Computed values

Formula	Symmetry	Theory	Result
Cd3Si2As2Te4	I-42d	r2SCAN+rVV10	volume 28.8 Å³/atom
gallium bismuth antimonide Ga4BiSb3	I-42m	r²SCAN	shear modulus 32 GPa; Young's modulus 79 GPa